According to hybrid DFT (HSE06), In3AlP3N [Pmm2, #25] has a lowest optical phonon at the zone centre (negative if imaginary) of 61.44 cm⁻¹.

At the PET-MAD-S 1.6 (machine-learned potential) level, CaCP2 [R-3m, #166] shows a lowest optical phonon at the zone centre (negative if imaginary) of 131.7 cm⁻¹.

At the DFT-PBEsol level, In4PAs3 [P-4m2, #115] shows a lowest optical phonon at the zone centre (negative if imaginary) of 46.45 cm⁻¹, a mean lattice thermal conductivity at 300 K of 21.91 W/(m K), a lattice thermal conductivity across the c axis at 300 K of 22.98 W/(m K), a lattice thermal conductivity along the c axis at 300 K of 19.79 W/(m K) and a mean lattice thermal conductivity at 300 K with a single isotope of each element of 21.95 W/(m K).

According to hybrid DFT (HSE06), NiPdZn2As2 [P-4m2, #115] has a lowest optical phonon at the zone centre (negative if imaginary) of 70.56 cm⁻¹.